DFT results

PBEsol predicts that Ag13In3 [Amm2] (+2% strain along the [100] axis, no transverse cell relaxation) has a near-Fermi-level density of states (DOS, window half-width ≈ 0.4 eV) of 0.295 states/eV per atom, a total energy per atom referenced to zero strain of 3.229 meV/atom and a tension-positive uniaxial stress of 2.454 GPa.